Computed values

Within Boltzmann equation in the hybrid HSE06, GaNbO4 (C2/m) (temperature: 300) is found to have a HSE06-BTE ⟨κl⟩ at 300 K of 8.97 W m⁻¹ K⁻¹, a lattice thermal conductivity along the least conductive direction at 300 K (BTE, HSE06) of 7.54 W m⁻¹ K⁻¹, a HSE06 Boltzmann-transport lattice thermal conductivity anisotropy (highest/lowest direction) at 300 K of 1.41, a HSE06-BTE average phonon linewidth normalized by frequency at 300 K of 2.47 % and a relative coherence contribution to the lattice thermal conductivity at 300 K (BTE, HSE06) of 6.02 %. BaSrNiWO6 (F-43m) (temperature: 300) was studied in Boltzmann equation in the hybrid HSE06 (remark: without scattering by spins), where its HSE06-BTE ⟨κl⟩ at 300 K equals 2.29 W m⁻¹ K⁻¹, its lattice thermal conductivity along the least conductive direction at 300 K (BTE, HSE06) equals 2.29 W m⁻¹ K⁻¹ and its HSE06 Boltzmann-transport lattice thermal conductivity anisotropy (highest/lowest direction) at 300 K equals 1.00. Within Boltzmann equation in the hybrid HSE06, monoclinic NaNiO2 (temperature: 300) (remark: without scattering by spins) is found to have a HSE06-BTE ⟨κl⟩ at 300 K of 17.53 W m⁻¹ K⁻¹, a lattice thermal conductivity along the least conductive direction at 300 K (BTE, HSE06) of 7.56 W m⁻¹ K⁻¹ and a HSE06 Boltzmann-transport lattice thermal conductivity anisotropy (highest/lowest direction) at 300 K of 4.41. Within Boltzmann equation in the hybrid HSE06, Y3GaO6 (Cmc2_1) (temperature: 300) is found to have a HSE06-BTE ⟨κl⟩ at 300 K of 4.79 W m⁻¹ K⁻¹, a lattice thermal conductivity along the least conductive direction at 300 K (BTE, HSE06) of 3.50 W m⁻¹ K⁻¹, a HSE06 Boltzmann-transport lattice thermal conductivity anisotropy (highest/lowest direction) at 300 K of 1.78, a HSE06-BTE average phonon linewidth normalized by frequency at 300 K of 2.00 % and a relative coherence contribution to the lattice thermal conductivity at 300 K (BTE, HSE06) of 9.60 %.